* monoclinic HfO$_2$ [P2$_1$/c], S$_{\mathrm{O}}$-La$_{\mathrm{Hf}}$, charge 0, spin 1/2, on the O site with 3 Hf at a mean 2.08 Å, about C1 symmetry, nucleus: Hf with 6 O at 2.04 to 2.24 Å and 1 S at 2.45 Å, 2.45 Å from the atom with the most spin: r2SCAN on HSE06 geometries (remark: this charge is never the stable one) N↑ − N↓ in the atom's Voronoi cell 0.011 electrons
* monoclinic O$_2$Zr [P2$_1$/c], Si$_{\mathrm{Zr}}$-Si$_{\mathrm{Zr}}$, charge +1, spin 1/2, about C1 symmetry, nucleus: O with 2 Si at 1.66 to 1.88 Å and 1 Zr at 2.37 Å, 4.26 Å from the atom with the most spin: r2SCAN on HSE06 geometries (remark: the sign means little, as η is near 1) ¹⁷O C$_Q$ -4.03 MHz